F on Se's site in Ag2BeSnSe4 [I-42m] (in the growth that favours it most) was studied in r2SCAN+rVV10 with HSE06 band edges, where its E$_{form}$ at the VBM (q = -1) equals 1.68 eV.